First-principles data

Crystal; Symmetry; Case; Method; Remark; Ionization energy [eV]; experimental value
Zn4CdSTe4; #44; (100) face, thickness t = 6.5 Å; DFT (PBE); -; 5.41; -
Sb2SeTe2; #166; atomically thin sheet, 2L; hybrid DFT (HSE06); -; 5.31; -
wurtzite ZnTe; -; (10-10) face, thickness t = 11.1 Å; DFT (PBEsol); -; 5.16; ZnTe (F-43m): ionisation energy = 5.79 eV
GaIn2Se3; -; atomically thin sheet; DFT (PBE); -; 5.89; -
rock-salt PbSe; -; (001) face, thickness t = 9.3 Å; DFT (PBEsol); -; 4.46; -
SnGe3O4; -; atomically thin sheet; DFT (PBEsol); doubtful; 5.44; -
MgZnO2; R-3m; (11-20) surface, 9.1 Å film; DFT (PBE); -; 4.87; -
wurtzite CdSe; P63mc; (10-10) surface, 3.8 Å film; hybrid DFT (HSE06); -; 6.15; CdSe (P63mc): ionisation energy = 6.65 eV
antipolar orthorhombic HfO2; -; (001) face, thickness t = 5.0 Å; DFT (PBEsol); -; 7.37; -
AlGaAs2; #160; (11-20) face, thickness t = 6.0 Å; hybrid DFT (HSE06); -; 5.64; -
BiSbS2I2; Pmc21; sheet, 1 layer; PBE+D3(BJ); -; 6.18; -
BiSbTe3; -; sheet; hybrid DFT (HSE06); doubtful; 5.43; -
InAs; -; (110) thin film, thickness ≈ 9 Å, P substituted for the outermost As; DFT (PBE); -; 5.04; -
WSSe; #164; atomically thin sheet, 2L; HSE06@PBE; -; 4.68; -
layered perovskite TiLaKO4; -; (100) face, thickness t = 3.8 Å; DFT (r2SCAN); -; 5.54; -
zinc-blende GaAs; F-43m; (110) surface, 8.2 Å film; HSE06@PBE; -; 5.33; ionisation energy = 5.5 eV (zinc blende, single crystal, (110) face, cleaved in UHV)